compound & space group & case & theory & mean atomic volume [Å³/atom] \\
\hline
Au$_4$InSn$_2$Sb & I4/mmm & - & r2SCAN meta-GGA & 23 \\
HfTaO4 & P-421m & - & r2SCAN meta-GGA & 12 \\
Hg3Zn2S2Te3 & Imm2 & - & DFT (PBEsol) & 28 \\
IrPt$_2$CoAl$_4$ & Cmmm & - & DFT (PBEsol) & 13 \\
RbLiSe & P4/nmm & under uniaxial strain of -2.4% in the [100] direction & r2SCAN+D3(BJ) & 26 \\
Mg$_2$SnS$_4$ & Cmc2$_1$ & - & DFT-LDA & 20 \\
Ni7PtSn8 & P-3m1 & - & HISS & 17 \\
Ir$_3$Ge$_4$ & R$\bar{3}$m & - & r2SCAN meta-GGA & 17 \\
Pd$_2$Sn & Cmc2$_1$ & - & r2SCAN meta-GGA & 17 \\
TiSe$_5$ & Cmcm & pressurized to 1.5 GPa & rev-vdW-DF2 & 23 \\
TaWSSe$_3$ & P$\bar{3}$m1 & pressurized to 2 GPa & HSE06+D3(BJ) & 19 \\
Mg$_4$In$_4$Ga & Cm & - & r2SCAN meta-GGA & 23 \\
YMnFeGe$_2$ & I$\bar{4}$m2 & (001) in-plane biaxial strain of +1.5% & DFT (PBEsol) & 16 \\
ordered ZrTa$_{1.5}$Nb$_{0.5}$N & P4mm & (001) in-plane biaxial strain of -0.8% & DFT (PBEsol) & 15 \\
Sc3Y2Ga2N7 & R3m & at 3 GPa & CHGNet 0.3.0+D3(BJ) (machine-learned potential) & 11 \\
orthorhombic Zn₃SSeTe & #44 & [010] axis strained uniaxially by +3% & r2SCAN meta-GGA & 24 \\